Calculated properties

According to PBEsol on rescaled r2SCAN geometries, a freestanding 1.83-nm-thick (100)-oriented thin film of Al2Sc (Fd-3m, #227) (19 layers, Al on both surfaces, 300 K, current ∥ more conductive in-plane <110>) (remark: not checked against measurements) has a conductance per unit width in the ballistic limit (Fermi energy shifted by -0.2 eV) of 9.65 G₀/nm, a conductance per unit width in the ballistic limit (Fermi energy shifted by -0.1 eV) of 9.27 G₀/nm, a conductance per unit width in the ballistic limit (Fermi energy shifted by +0.1 eV) of 8.15 G₀/nm and a conductance per unit width in the ballistic limit (Fermi energy shifted by +0.2 eV) of 8.05 G₀/nm.

According to PBEsol on rescaled r2SCAN geometries, a freestanding 3.15-nm-thick (100)-oriented thin film of OsAl (Pm-3m, #221) (21 atomic layers, Al-terminated on both sides, T = 300 K, transport along [010]) (remark: not checked against measurements) has a ballistic-limit G/W of 45.9 G₀/nm, a ballistic conductance per unit area of 1.13 ×10¹⁵ S/m², a ratio of ballistic conductance per cross-sectional area to that of the bulk of 0.894 and a conductivity ratio σ/σ_bulk assuming equal, constant relaxation times of 0.817.

According to r2SCAN, a freestanding 1.12-nm-thick (110)-oriented thin film of tungsten (W) (Im-3m, #229) (5 layers of atoms, upper face decorated with ordered chlorine adatoms (7 nm⁻²), J ∥ [1-1-1], T = 300 K) (remark: not checked against measurements; the adsorbed atoms are so close that they probably repel and overlap) has a ballistic-limit G/W of 12.4 G₀/nm, a ballistic conductance per unit area of 0.858 ×10¹⁵ S/m², a ratio of ballistic conductance per cross-sectional area to that of the bulk of 1.03, a conductivity ratio σ/σ_bulk assuming equal, constant relaxation times of 0.685 and a ballistic conductance ratio G/G_clean (same crystallographic direction) of 0.757.

According to PBEsol on rescaled r2SCAN geometries, a freestanding 3.03-nm-thick (0001)-oriented thin film of tantalum mononitride (TaN) (P-6m2, #187) (21 atomic layers, Ta-terminated on both sides, T = 300 K, transport along [1-100]) (remark: not checked against measurements; functionals differ widely on its moments) has a conductance per unit width in the ballistic limit (Fermi energy shifted by -0.2 eV) of 11.7 G₀/nm, a conductance per unit width in the ballistic limit (Fermi energy shifted by -0.1 eV) of 10.9 G₀/nm, a conductance per unit width in the ballistic limit (Fermi energy shifted by +0.1 eV) of 8.14 G₀/nm and a conductance per unit width in the ballistic limit (Fermi energy shifted by +0.2 eV) of 7.10 G₀/nm.

According to r2SCAN, a free-standing 0.23 nm thick (0001) film of Ti (P63/mmc) (1 atomic layer, 300 K, current along [11-20]) (remark: not checked against measurements; magnetic here, unlike the bulk, perhaps spuriously) has a ballistic-limit G/W of 5.04 G₀/nm, a ballistic conductance per unit area of 1.68 ×10¹⁵ S/m², a ratio of ballistic conductance per cross-sectional area to that of the bulk of 2.75, a conductivity ratio σ/σ_bulk assuming equal, constant relaxation times of 4.05 and a majority-spin fraction of the ballistic conductance of 74 %.

At the RPBE on rescaled r2SCAN geometries level, a freestanding 1.24-nm-thick (111)-oriented thin film of titanium disilicide (TiSi2) (Fddd, #70) (a the shortest and c the longest lattice parameter, 20-atomic-layer film, Si-terminated top and bottom by a cut 0.28 Å above the next Si layer, F coverage of 4.4 atoms/nm² as an ordered layer on the top face, temperature 300 K, transport direction [10-1]) (remark: not checked against measurements) shows a ballistic-limit G/W of 5.99 G₀/nm, a ballistic conductance per unit area of 0.371 ×10¹⁵ S/m², a ratio of ballistic conductance per cross-sectional area to that of the bulk of 0.644 and a conductivity ratio σ/σ_bulk assuming equal, constant relaxation times of 0.319.

According to PBEsol + non-self-consistent spin-orbit coupling on rescaled r2SCAN geometries, a freestanding 0.59-nm-thick (001)-oriented thin film of tantalum arsenide (TaAs) (I4_1md, #109) (4 atomic planes, different top and bottom terminations (top: Ta), ordered array of 8.4 N adatoms per nm² on the upper surface, at 300 K, current flow in the better-conducting in-plane ⟨100⟩ direction) (remark: not checked against measurements) has a ballistic-limit G/W of 6.37 G₀/nm, a ballistic conductance per unit area of 0.847 ×10¹⁵ S/m², a ratio of ballistic conductance per cross-sectional area to that of the bulk of 25.7 and a conductivity ratio σ/σ_bulk assuming equal, constant relaxation times of 23.1.

At the r2SCAN level, a free-standing 3.02 nm thick (0001) film of MoP (P-6m2) (19 atomic layers, both faces Mo-terminated, with 5.5 N atoms/nm² adsorbed in an ordered layer on the top face, 300 K, current along [1-100]) (remark: not checked against measurements) shows a ballistic-limit G/W of 19.8 G₀/nm, a ballistic conductance per unit area of 0.509 ×10¹⁵ S/m², a ratio of ballistic conductance per cross-sectional area to that of the bulk of 0.858, a conductivity ratio σ/σ_bulk assuming equal, constant relaxation times of 0.570 and a ballistic conductance ratio G/G_clean (same crystallographic direction) of 0.878.

At the PBEsol + non-self-consistent spin-orbit coupling on rescaled r2SCAN geometries level, a freestanding 1.14-nm-thick (001)-oriented thin film of tantalum phosphide (TaP) (I4_1md, #109) (8 atomic planes, different top and bottom terminations (top: Ta), ordered array of 9 F adatoms per nm² on the upper surface, at 300 K, current flow in the better-conducting in-plane ⟨100⟩ direction) (remark: not checked against measurements) shows a ballistic-limit G/W of 7.04 G₀/nm, a ballistic conductance per unit area of 0.482 ×10¹⁵ S/m², a ratio of ballistic conductance per cross-sectional area to that of the bulk of 13.5 and a conductivity ratio σ/σ_bulk assuming equal, constant relaxation times of 14.1.

According to r2SCAN, a freestanding 0.42-nm-thick (110)-oriented thin film of purple gold (AuAl2) (Fm-3m, #225) (conduction along [001] at 300 K, 2 atomic planes thick) (remark: not checked against measurements) has a conductance per unit width in the ballistic limit (Fermi energy shifted by -0.2 eV) of 3.95 G₀/nm, a conductance per unit width in the ballistic limit (Fermi energy shifted by -0.1 eV) of 3.75 G₀/nm, a conductance per unit width in the ballistic limit (Fermi energy shifted by +0.1 eV) of 3.72 G₀/nm and a conductance per unit width in the ballistic limit (Fermi energy shifted by +0.2 eV) of 3.99 G₀/nm.

At the r2SCAN level, a free-standing 2 nm thick (101) film of Al3Zr (I4/mmm) (D023 structure, 41 atomic layers, both faces Al-terminated and cut 0.49 Å above the next Al layer, 300 K, current along [010]) (remark: not checked against measurements) shows a ballistic-limit G/W of 9.37 G₀/nm, a ballistic conductance per unit area of 0.364 ×10¹⁵ S/m², a ratio of ballistic conductance per cross-sectional area to that of the bulk of 0.835 and a conductivity ratio σ/σ_bulk assuming equal, constant relaxation times of 0.456.

At the PBEsol + non-self-consistent spin-orbit coupling on rescaled r2SCAN geometries level, a freestanding 0.73-nm-thick (001)-oriented thin film of zirconium disilicide (ZrSi2) (Cmcm, #63) (conduction along [100] at 300 K, 4 atomic planes thick) (remark: not checked against measurements) shows a conductance per unit width in the ballistic limit (Fermi energy shifted by -0.2 eV) of 4.86 G₀/nm, a conductance per unit width in the ballistic limit (Fermi energy shifted by -0.1 eV) of 4.46 G₀/nm, a conductance per unit width in the ballistic limit (Fermi energy shifted by +0.1 eV) of 3.77 G₀/nm and a conductance per unit width in the ballistic limit (Fermi energy shifted by +0.2 eV) of 3.80 G₀/nm.